Simulation summary

ZrCoGe in Pnma
functional: HSE06
theoretical energy band gap: 0.00 eV

CaSr₈ in I4/mmm, tetragonal
functional: BLYP
theoretical energy band gap: 0.00 eV

Sn₃TeSe₃ in P2₁/m, monoclinic, (1 0 0) surface, 8.8 Å film
functional: LDA
theoretical energy band gap: 0.00 eV

PbSnCdBeAs₄ in I4̄, tetragonal
functional: TPSS
theoretical energy band gap: 0.00 eV

Ir₃Ru in P4/mmm, tetragonal, (1 1 0) surface, 5.7 Å film
functional: r2SCAN+SOC
theoretical energy band gap: 0.00 eV

Sn₂Ca₃SrO₈ in Amm2, orthorhombic
functional: PBEsol
theoretical energy band gap: 2.85 eV

NaCdPS4 in I-4, (100) surface, 9.6 Å film
functional: PBEsol
theoretical energy band gap: 2.50 eV

Ta₄Te₃S₅ in Pm, monoclinic
functional: r2SCAN+D3(BJ)
theoretical energy band gap: 0.00 eV

CaLa2HfO6 in P21/c, (010) surface, 9.0 Å film
functional: HSE06
theoretical energy band gap: 4.43 eV

TiZr₂S₃Se₃ in Cm, monoclinic, nanosheet, 1 layer
functional: rVV10
theoretical energy band gap: 0.25 eV

Sn₂Pb₃S₅ in C2/m, monoclinic
functional: HLE16
theoretical energy band gap: 1.05 eV

PtRh₂Ir in R3̄m, rhombohedral, (112̄0) surface, 4.1 Å film
functional: HSE06
theoretical energy band gap: 0.00 eV